Calculated properties

According to RPBE, NaLiS2 (space group No. 194) (uniaxial strain ε = -0.8% along [1-100]) (remark: doubtful: the differences between the cells may be largely numerical noise or rounding) has an electron effective mass of 0.43 m_e.
At the PBE+D3 level, alpha-Ga4GeO8 (space group C2/m) shows an electron effective mass of 0.26 m_e.
According to DFT-r2SCAN, Cd3ZnSe4 (space group No. 6) has an electron effective mass of 0.10 m_e.
According to DFT-PBE, Na4SnS4 (space group P-421c) has an electron effective mass of 0.32 m_e.
At the DFT-r2SCAN level, CdZnHf2O6 (space group No. 146) shows an electron effective mass of 0.43 m_e.
At the DFT-PBEsol level, SnSi4C5 (space group No. 119) ((100) plane strained biaxially by -1.5%) (remark: doubtful) shows an electron effective mass of 0.37 m_e.
According to DFT-PBEsol, RbCsMg2F6 (space group P4/mmm) has an electron effective mass of 0.45 m_e.
According to revPBE+D3(BJ), zinc metasilicate (ZnSiO3) (space group No. 62) has an electron effective mass of 0.30 m_e.